Calculated properties

r2SCAN meta-GGA predicts that the point defect Al_B in Ca2IrB (space group R3m) (sublattice concentration 1/13) (remark: doubtful) has a substitution energy E_sub of -0.51 eV.
DFT (PBEsol) gives Mn substituting for Sc in ScInTe3 (space group Cc) (1 in 6) (remark: doubtful: it includes the strain energy of another functional's geometry) a substitution energy E_sub of 3.17 eV.
r2SCAN+rVV10 gives Mn substituting for V (site 3 of 3) in VWN2 (space group P3m1) (1 in 12) (remark: doubtful: it includes the strain energy of another functional's geometry) a substitution energy E_sub of 1.70 eV.
DFT (PBEsol) gives the point defect Fe_Ru in Ta3Ru (space group P4/mmm) (sublattice concentration 1/8) a substitution energy E_sub of 0.87 eV.